Ni6In2C (P4/mmm), neutral nickel vacancy (12-fold site), supercell size: 36 atoms; GGA-PBEsol; density of states within about 0.4 eV of the Fermi level 0.618 states/eV per atom